{"formula": "Lu3Mn3Ga2Si", "sg": "P-6", "case": "spins ferromagnetic", "xc": "DFT (PBE)", "magnetic moment [μB per atom]": 0.9}
{"formula": "BaMgFeH6", "sg": "F-43m, cubic", "xc": "DFT-LDA", "remark": "doubtful", "hole mass (harmonic mean over directions) [m_e]": 6.264}
{"formula": "HgMg3S3Se", "sg": "P3m1", "xc": "DFT (PBE)", "electron effective mass [electron masses]": 0.18}
{"formula": "PdFe2", "sg": "Fmmm, orthorhombic", "xc": "PET-OMat-S (machine-learned potential)", "lowest optical phonon at the zone centre (negative if imaginary) [cm⁻¹]": 120.7}
{"formula": "MoIrSiGe", "sg": "Pmm2", "xc": "DFT (PBE)", "formation energy [eV per atom]": -0.2}
{"formula": "Ru7Co", "sg": "Im-3m, cubic", "xc": "DFT (PBEsol)", "magnetic moment [μB per atom]": 0.4}
{"formula": "In2Ge2O7", "sg": "Fd-3m, cubic", "case": "+1% biaxial strain in the (110) plane", "xc": "PBE+D3(BJ)", "remark": "doubtful", "hole mass (harmonic mean over directions) [m_e]": 1.757}
{"formula": "δ′-NbN", "case": "started as NiAs type", "experiment": "NbN (ε, hexagonal, P63/mmc): formation enthalpy = -234 kJ/mol", "xc": "DFT-LDA", "remark": "doubtful: it includes the strain energy of another functional's geometry", "formation energy [eV per atom]": -1.6}
{"formula": "Sc2Sb2SeTe5", "sg": "Pm, monoclinic", "xc": "PBE+D3(BJ)", "density [g/cm³]": 6.004, "mean distance to the nearest neighbour [Å]": 2.854, "lattice constant a [Å]": 7.126, "lattice constant b [Å]": 4.117, "lattice constant c [Å]": 10.18, "β of the conventional cell [°]": 103.3}
{"formula": "HfTiO4", "sg": "C2/m, monoclinic", "xc": "r2SCAN+D3(BJ)-ATM", "volume [Å³ per atom]": 13}
{"formula": "MnP-type NiSi", "sg": "Pnma", "case": "+1.6% biaxial strain in the (001) plane", "xc": "DFT-LDA", "density of states within about 0.2 eV of the Fermi level [states/eV per atom]": 0.255}
{"formula": "Pb2ZrNbO6", "sg": "P4/mmm, tetragonal", "case": "started as P4/mmm", "xc": "r2SCAN meta-GGA", "calculated band gap [eV]": 0.0}